Relaxed structures from a DFT study of In on Hf's site near the interface of amorphous HfO2 on amorphous InGaZn4O7

They can include metastable forms and reference structures, such as a clean host or a free molecule. Learned potentials proposed many of the starting structures, and made any amorphous part.

A periodic cell (Ga22Hf79In23O314Zn88, charge -1), relaxed in HSE06:
526
Lattice="11 11 0 -11 11 0 0 0 26.5684" pbc="T T T"
O -6.594 8.617 0.099
O 4.382 8.603 0.15
O -0.05 7.115 0.547
O -0.042 18.108 0.547
O 2.96 17.48 0.638
O 2.937 6.487 0.672
In 1.464 2.499 0.85
In 1.473 13.512 0.847
O -4.204 8.967 0.881
O 6.77 8.956 0.923
O -1.272 9.496 0.872
O -1.286 20.488 0.878
Zn 0.181 10.78 1.044
Zn 0.162 21.774 1.044
Zn -3.656 7.094 1.088
Zn -3.654 18.091 1.1
O -4.827 5.537 1.316
O -4.835 16.54 1.319
Zn -8.138 8.377 1.374
Zn -5.087 12.785 1.399
Zn 5.896 12.781 1.422
O 1.285 4.46 1.473
Zn 2.858 8.369 1.455
O -9.136 9.962 1.505
In -3 10.511 1.543
O -5.836 10.974 1.489
O 5.155 10.968 1.526
O 1.308 15.479 1.462
O 1.856 9.957 1.559
In 7.982 10.498 1.566
Zn 4.417 17.015 1.941
O -0.135 1.571 2.025
Zn 4.422 6.038 1.972
O -0.125 12.585 2.016
Zn -0.829 7.92 2.174
Zn -7.671 11.065 2.157
Zn 3.32 11.069 2.185
Zn -0.823 18.912 2.179
O -3.168 12.425 2.274
O 7.819 12.421 2.289
Zn -5.445 9.171 2.449
Zn 5.536 9.139 2.501
O -8.374 12.862 2.473
O 2.626 12.876 2.48
O -5.585 14.2 2.595
O 5.394 14.226 2.59
O -2.11 4.106 2.698
Zn -4.088 4.362 2.705
O -2.105 15.116 2.689
Zn -4.087 15.362 2.7
Ga -1.698 2.346 2.768
O -2.568 7.229 2.774
O -6.742 7.827 2.818
Ga -1.69 13.357 2.755
O -2.562 18.232 2.783
O 4.234 7.806 2.898
Zn 1.482 5.169 3.21
Zn 1.485 16.179 3.211
O 3.462 5.41 3.608
O 7.052 9.947 3.575
O -3.946 9.956 3.554
O 3.465 16.453 3.622
Zn 0.99 1.84 3.718
O 0.115 6.494 3.668
Zn 0.99 12.852 3.723
In -7.258 14.207 3.724
In 3.74 14.216 3.743
O 0.121 17.498 3.672
O -0.747 9.159 3.923
O -0.725 20.161 3.926
O -7.011 10.571 4.008
O 3.977 10.591 4.039
In -1.957 5.693 4.122
In -1.959 16.694 4.126
O 1.731 3.521 4.434
Zn -2.796 8.648 4.387
Zn 8.216 8.654 4.413
Zn -5.216 11.22 4.391
Zn 5.782 11.198 4.417
O 1.736 14.54 4.439
O -1.039 1.869 4.506
O -1.036 12.877 4.494
Ga 3.694 18.122 4.51
O -3.914 4.878 4.629
Ga 3.613 7.037 4.613
O 2.183 8.348 4.597
O -3.915 15.876 4.622
O 2.211 19.339 4.618
Zn -0.866 10.938 4.714
Zn 10.137 10.931 4.729
Ga 0.399 7.942 4.777
Ga 0.416 18.939 4.785
O -5.99 13.074 5.042
O 5.019 13.077 5.048
O -9.717 11.305 5.103
O 1.267 11.302 5.101
Ga -8.256 10.038 5.18
Ga 2.726 10.026 5.183
Zn -4.642 14.366 5.497
Zn 6.363 14.368 5.505
O -2.722 7.191 5.661
O -5.94 7.409 5.687
O 5.034 7.38 5.726
O -2.728 18.186 5.669
Zn 1.041 4.678 5.902
O -0.964 4.954 5.861
Zn 1.022 15.664 5.932
O -0.977 15.946 5.864
Zn -1.44 3.054 6.099
Zn -4.48 6.148 6.089
O -2.097 10.445 6.119
O 8.898 10.428 6.123
Zn -1.441 14.048 6.096
Zn -4.481 17.148 6.081
O 2.372 6.081 6.235
O 5.998 10.833 6.405
O -4.983 10.865 6.381
O 2.291 17.043 6.395
O 0.081 7.934 6.582
O 0.055 18.935 6.578
Ga 1.189 1.352 6.653
Ga 1.188 12.33 6.663
O -3.236 13.431 6.744
O 7.764 13.42 6.745
Zn -5.65 9.001 6.766
Zn 5.311 8.953 6.841
Zn -6.331 12.314 6.776
Zn 4.673 12.304 6.776
O 0.457 2.992 6.926
O 3.269 9.494 6.902
O -7.666 9.564 6.887
O 0.45 13.967 6.934
O -5.642 15.509 6.894
O 5.354 15.524 6.903
Ga -3.317 11.524 6.95
Ga 7.671 11.504 6.953
In -1.544 6.568 7.316
Zn -0.83 9.568 7.349
In -1.548 17.565 7.324
O 2.857 12.117 7.409
O -8.151 12.161 7.423
Zn -0.828 20.569 7.375
Zn 3.716 5.331 7.465
Zn 2.009 7.673 7.549
Zn 3.689 16.285 7.504
Zn 1.913 18.58 7.627
O 0.129 0.289 7.719
O 0.132 11.269 7.733
O -3.373 5.539 7.991
O -3.375 16.543 7.997
O 6.283 8.34 8.432
O -4.674 8.351 8.368
In -4.425 14.687 8.437
In 6.576 14.668 8.433
Ga -8.334 10.461 8.472
Ga 2.667 10.453 8.501
O -5.761 13.044 8.509
O 5.248 13.022 8.509
Zn 0.637 3.9 8.718
O -0.331 5.583 8.731
O -1.637 8.399 8.732
Zn 0.646 14.891 8.724
O -0.313 16.583 8.727
O 3.5 6.886 8.775
O -3.313 11.271 8.757
O 7.697 11.257 8.759
O -1.616 19.396 8.758
O 1.465 20.082 8.839
O 2.595 4.162 8.92
O 1.473 9.077 8.881
O 2.609 15.139 8.929
O 3.494 17.895 8.891
Zn -7.686 13.37 9.208
Zn 3.33 13.354 9.22
Ga 0.257 0.93 9.447
Zn -6.377 8.361 9.488
Ga 0.254 11.925 9.457
In -4.261 6.466 9.618
O 4.191 10.247 9.637
O -6.807 10.261 9.608
Zn 5.747 11.524 9.62
Zn -5.264 11.555 9.615
In -4.259 17.505 9.616
Zn 4.566 8.312 9.687
O -0.308 2.598 9.812
In -3.327 9.357 9.806
In 7.705 9.351 9.835
O -8.948 11.771 9.839
O 2.054 11.791 9.833
O -0.313 13.594 9.814
O 5.361 15.902 10.037
O -5.641 15.943 10.055
In -0.116 8.943 10.249
In -0.064 19.954 10.301
In 3.305 5.556 10.425
O -0.892 10.882 10.383
O 10.125 10.896 10.393
Zn -2.752 12.365 10.442
Zn 8.273 12.366 10.432
O -3.646 14.137 10.409
O 7.382 14.135 10.399
Ga -0.731 5.932 10.462
In 3.312 16.507 10.47
Ga -0.714 16.939 10.46
O -2.572 6.119 10.883
O -4.94 7.989 10.867
O 6.221 8.052 10.939
O -2.558 17.127 10.866
O -6.944 13.127 11.048
O 4.085 13.108 11.048
O 0.475 7.162 11.079
O -4.112 11 11.094
O 6.93 11.015 11.103
O 0.543 18.133 11.051
Zn -5.445 14.382 11.37
Zn 5.584 14.356 11.371
O -2.088 8.88 11.477
In -7.667 10.996 11.541
O -2.009 19.878 11.498
Zn -2.558 4.271 11.635
O 3.733 7.328 11.586
In 3.335 11.022 11.553
Zn -2.573 15.286 11.626
O -0.54 4.569 11.705
O -0.573 15.571 11.707
Zn -0.244 2.631 11.773
Zn -0.237 13.644 11.772
O -9.398 9.815 11.935
O 1.58 9.91 11.968
O 2.414 4.723 12.144
Zn 2.021 8.048 12.112
O 2.302 15.619 12.088
O 3.713 17.914 12.087
Zn -1.562 10.624 12.242
Zn 2.055 18.961 12.174
Zn 9.431 10.639 12.252
O -1.92 12.603 12.29
O 9.083 12.619 12.31
Zn -8.258 13.714 12.393
Zn 2.756 13.696 12.418
Zn -2.726 18.407 12.526
Zn -2.69 7.396 12.551
Ga -5.833 7.953 12.589
Ga 5.163 8.021 12.598
O -6.286 9.738 12.577
O 4.743 9.827 12.63
Zn -4.632 10.79 12.948
O 1.034 1.854 12.955
Zn 6.409 10.833 12.955
O 1.017 12.884 12.98
Zn 0.571 5.493 13.071
Zn 0.554 16.456 13.077
O -5.856 15.007 13.197
O 5.147 15.034 13.166
O -4.446 7.04 13.426
O 6.52 7.013 13.408
O -7.252 11.932 13.454
O 3.697 12.003 13.464
O -2.815 15.1 13.547
O -2.811 4.118 13.551
Zn 3.486 16.137 13.629
O 1.46 7.156 13.724
Zn -9.946 10.857 13.691
Zn 1.046 10.895 13.709
Zn 3.482 4.982 13.803
O -4.455 12.618 13.801
O 6.551 12.652 13.796
O 1.38 18.13 13.781
O -1.418 6.665 13.863
O -0.798 9.973 13.878
Ga -2.729 13.275 13.86
Ga 8.284 13.295 13.894
O -1.471 17.669 13.879
O -0.793 20.986 13.89
Zn -4.507 5.096 13.982
Zn -4.497 16.087 13.966
Zn -0.229 8.129 14.315
O -3.83 9.603 14.288
O 7.192 9.582 14.252
Zn -0.274 19.125 14.335
O 2.93 3.147 14.41
O 2.957 14.244 14.425
O -0.061 4.282 14.613
O 4.496 8.136 14.609
Zn -6.922 10.256 14.608
Zn 4.068 10.307 14.605
O -0.074 15.282 14.641
O -6.484 8.209 14.721
Hf -6.191 13.216 14.698
Hf 4.808 13.266 14.687
O -8.81 9.723 14.89
O 2.204 9.741 14.91
Hf 1.094 2.674 14.991
Hf 1.14 13.712 14.989
O -1.702 12.527 15.183
O 9.344 12.548 15.194
Hf -1.72 5.256 15.335
Hf -1.725 16.27 15.35
Hf 2.584 7.718 15.414
Hf -2.251 10.322 15.386
Hf 8.735 10.334 15.377
O 3.108 16.777 15.448
Hf 2.568 18.724 15.429
O 3.053 5.747 15.513
Hf 6.51 7.841 15.504
Hf -4.488 7.854 15.535
O -3.723 5.904 15.611
O -10.026 11.832 15.576
O 0.972 11.869 15.582
O -3.735 16.89 15.605
O -6.229 11.683 16.027
O 4.751 11.712 16.007
O -5.943 14.769 16.049
O 5.116 14.793 16.041
O 0.644 7.915 16.12
O -2.526 8.349 16.114
O -2.537 19.348 16.104
O -2.8 3.752 16.214
O -2.812 14.767 16.225
O 0.634 18.965 16.162
O 7.512 11.498 16.495
O -0.731 9.985 16.615
O -3.451 11.453 16.57
O -0.772 21.003 16.634
O 1.796 3.297 16.8
O 1.822 14.329 16.814
O 5.831 9.134 16.91
Hf -9.704 10.273 16.867
Hf 1.319 10.282 16.862
O -5.603 6.593 17.008
O 5.406 6.592 17.005
O -5.128 9.113 17.01
O -1.186 6.015 17.107
Hf 3.389 15.64 17.125
O -1.181 17.036 17.13
Hf 3.348 4.618 17.201
O -8.107 8.775 17.194
O 2.911 8.754 17.178
Hf -2.266 13.077 17.216
Hf 8.714 13.064 17.251
Hf -4.391 4.734 17.381
Hf -4.418 15.711 17.366
Hf -0.883 8.015 17.461
Hf -0.92 19.044 17.47
Hf -5.151 11.071 17.679
Hf 5.834 11.109 17.675
O -0.759 14.509 18.05
O -0.756 3.511 18.077
O -9.062 11.696 18.065
O 1.928 11.718 18.053
Hf -6.528 7.931 18.186
Hf 4.515 7.972 18.175
O -0.827 1.036 18.284
O -0.863 12.026 18.297
O -3.768 13.838 18.316
O 7.272 13.935 18.344
O 2.974 17.238 18.306
O 2.984 6.234 18.367
Hf 0.897 2.296 18.514
Hf 0.904 13.315 18.515
O -6.115 15.253 18.515
O 4.893 15.308 18.491
O 0.368 9.344 18.612
O -3.327 16.78 18.725
O 0.3 20.404 18.655
O -3.3 5.854 18.751
O -2.228 8.657 18.918
O 4.834 9.857 18.946
O 7.553 11.362 18.934
O -2.283 19.673 18.9
O -6.271 9.876 18.968
O -3.533 11.263 19.033
O 5.131 12.56 19.142
O 2.326 3.803 19.178
Hf -1.425 5.107 19.193
O -5.917 12.48 19.222
O 2.327 14.807 19.203
Hf -1.464 16.089 19.187
O 0.253 6.783 19.286
O 0.312 17.875 19.341
Hf -1.665 10.602 19.566
Hf 9.373 10.604 19.562
O -5.371 7.412 19.824
O 5.633 7.416 19.852
Hf 1.838 5.676 20.096
Hf -6.825 14.219 20.11
Hf 4.204 14.21 20.069
Hf 1.855 16.676 20.076
Hf -3.336 7.654 20.268
Hf 7.656 7.708 20.314
Hf -3.811 12.976 20.315
Hf 7.204 12.986 20.317
O -2.349 3.643 20.409
Hf 1.07 8.794 20.373
O -2.359 14.619 20.366
Hf 1.064 19.754 20.37
O 0.641 1.994 20.521
O 2.326 10.323 20.505
O 0.611 13.002 20.51
O -8.605 10.298 20.56
Hf -6.648 10.955 20.563
In 4.337 10.969 20.565
O 2.757 18.568 20.612
O -0.049 4.655 20.743
O 2.713 7.561 20.681
O -0.066 15.676 20.722
O -2.038 12.114 20.846
O 8.994 12.119 20.835
O -2.013 6.39 20.94
O -2.024 17.4 20.917
O -0.163 10.328 21.034
O -5.11 14.407 21.113
O 5.9 14.416 21.111
O -0.112 21.336 21.059
O 3.539 4.949 21.192
O -7.674 12.649 21.189
O 3.299 12.726 21.176
O 3.579 16.017 21.179
O -2.672 9.503 21.284
O 8.385 9.505 21.264
O -4.85 11.509 21.441
O 6.216 11.513 21.411
Hf -0.986 2.728 21.57
Hf -1.001 13.721 21.569
Hf -6.309 7.353 21.659
Hf 4.689 7.434 21.688
Hf -9.426 11.693 21.836
Hf 1.605 11.722 21.809
O -6.274 9.417 21.878
O 4.665 9.416 22.012
O -4.286 7.943 22.141
O -0.058 7.975 22.061
O -0.045 18.981 22.066
O 6.718 8.018 22.171
O 1.383 5.924 22.328
O 1.403 16.94 22.305
Hf -0.776 16.884 22.446
Hf -0.778 5.875 22.465
O 5.763 5.903 22.641
O -5.272 5.865 22.666
Hf -4.387 10.003 22.684
Hf 6.535 10.075 22.734
O -3.151 13.535 22.662
O 7.854 13.514 22.684
Hf -1.113 9.849 22.836
Hf -1.139 20.851 22.835
O -0.156 1.15 22.946
O -0.142 12.158 22.929
O 1.748 3.275 23.004
O -9.341 9.712 23.004
O 1.615 9.726 22.975
O 1.744 14.28 22.99
Hf -4.458 15.08 22.965
Hf 6.547 15.051 22.968
Hf 2.978 15.691 23.127
O -0.702 3.927 23.205
Hf 2.967 4.707 23.155
O -0.698 14.937 23.185
O -2.729 5.473 23.434
O 3.541 7.173 23.36
Hf 1.534 7.709 23.434
O -2.719 16.487 23.431
O 3.56 18.27 23.352
O -2.716 10.874 23.547
Hf 1.532 18.706 23.459
O 8.27 10.862 23.57
O -6.374 14.496 23.637
O 4.628 14.477 23.64
O -2.17 8.263 23.783
O -8.647 11.993 23.778
O 2.37 11.996 23.768
O -2.157 19.25 23.785
Hf -3.889 7.061 24.087
Hf -3.894 18.081 24.09
O -5.273 11.599 24.236
O 5.724 11.578 24.23
Hf 0.548 2.464 24.487
O -0.029 6.724 24.476
O -4.935 8.885 24.477
O 6.038 8.868 24.531
Hf 0.546 13.467 24.479
O -0.032 17.707 24.479
Hf -3.245 12.504 24.623
O -0.211 9.657 24.725
Hf 7.763 12.494 24.652
O -0.21 20.649 24.721
Hf -6.943 12.886 24.843
Hf 4.056 12.879 24.849
Zn -1.862 4.121 24.893
O 2.467 5.643 24.91
Zn -1.86 15.134 24.877
O 2.471 16.667 24.856
Hf -9.158 10.427 24.987
Hf 1.84 10.435 24.961
O -3.819 14.574 24.955
O 7.184 14.563 24.971
O -1.456 2.083 25.111
O -1.458 13.096 25.084
O 2.178 8.423 25.237
O -5.396 6.118 25.263
O 5.593 6.117 25.257
O 2.15 19.405 25.279
Hf -7.086 7.157 25.45
Hf 3.896 7.15 25.479
O 2.394 2.877 25.612
Hf -1.146 8.089 25.631
O 2.398 13.888 25.604
Hf -1.144 19.084 25.633
O -0.017 4.096 25.743
O -7.334 11.018 25.739
O 3.658 11.014 25.748
O -0.01 15.099 25.735
O -2.799 6.981 25.9
O -2.806 17.994 25.907
O 0.816 0.862 26.049
Hf -5.432 10.189 26.027
O 0.824 11.866 26.041
Hf 5.546 10.166 26.072
Zn -5.098 15.401 26.248
O -3.712 11.39 26.297
O 7.27 11.373 26.315
Zn 5.909 15.39 26.254
Hf 1.083 5.628 26.412
O -5.894 13.604 26.367
O 5.109 13.591 26.373
Hf 1.095 16.635 26.387
